Calculations on HfZrZn₃ (Cmcm, No. 63) with r2SCAN yield a modulus of rigidity (G) of 72.0 GPa, a Young modulus of 180 GPa, a ν of 0.25, a density ρ of 8.85 g cm⁻³, a bulk modulus of 118 GPa and a universal elastic anisotropy index of 0.33.
With r2SCAN, we obtain for ScHfCu₂Al₄ (Amm2, No. 38) a modulus of rigidity (G) of 64.9 GPa, a Young modulus of 164 GPa, a ν of 0.27, a density ρ of 5.93 g cm⁻³, a bulk modulus of 117 GPa and a universal elastic anisotropy index of 0.82.
Calculations on Sc₃TaO₇ (Cmcm, No. 63) with r2SCAN yield a modulus of rigidity (G) of 99.5 GPa, a Young modulus of 254 GPa, a ν of 0.27, a density ρ of 5.64 g cm⁻³, a bulk modulus of 187 GPa and a universal elastic anisotropy index of 0.24.
With r2SCAN, we obtain for Ba₂Au₃Al (Pmm2, No. 25) a modulus of rigidity (G) of 16.6 GPa, a Young modulus of 44.8 GPa, a ν of 0.35, a density ρ of 8.68 g cm⁻³, a bulk modulus of 45.9 GPa and a universal elastic anisotropy index of 0.34.